Calculated properties

Compound; Symmetry; System; Functional; Remark; Total spin population on the B atoms [electrons]; Total spin population on the N atoms [electrons]
BN; F-43m; boron-on-nitrogen antisite defect, charge +3, spin 1/2, about C1 symmetry; r²SCAN on HSE06 geometries; this charge is never the stable one; 0.73; 0.27